DFT results

V_Si near the SiO2/4H-SiC(1-100) interface, 3.7 Å inside the 4H-SiC as measured from interface 1, site with 4 bonds to C; HSE06 (remark: one site in one model; this method missed its lab check); isotropic C-13 hyperfine coupling of the atom with the most spin at charge state -1 35.9 MHz